Simulation summary

At the HSE06 hybrid DFT level, ScY3O6 [R-3, rhombohedral] shows a lattice constant a of 9.419 Å, a lattice parameter c of 10.95 Å, a volumetric mass density of 4.826 g/cm^3, a mean nearest-neighbour distance of 2.148 Å and an average bond length from Y to its 6 closest atoms of 2.279 Å.
According to DFT (PBEsol), Li2CsAs [R-3m, rhombohedral] has a lattice constant a of 4.463 Å, a lattice parameter c of 18.46 Å, a volumetric mass density of 3.468 g/cm^3 and a mean nearest-neighbour distance of 2.777 Å.